Computed values

Within r2SCAN, Zr2V3Ru (space group R-3m) is found to have a resistivity times mean free path along worst axis of 16.0 ×10⁻¹⁶ Ω m² and a spin polarisation of current of 3 %.